r2SCAN meta-GGA predicts that the Σ3 (110)/(114)[1-10] asymmetric tilt grain boundary in rock-salt TaC has a closest C-C approach of 1.54 Å, a shortest carbon-tantalum distance of 2.06 Å and a closest Ta-Ta approach of 2.60 Å.